First-principles data

We ran GGA-PBEsol on Ge (germanium) (remark: the host's gap nearly or wholly closes in this functional) and found that its Ge–Ge bond-stretching force constant (4 nearest Ge neighbours) is 6.6 eV/Å².